First-principles data

Task: estimate the DFT (r2SCAN) result for HfSn3S8 in R-3m, no. 166 (+0.5% isotropic strain within the (0001) plane).
Answer: mean electron effective mass 0.41 electron masses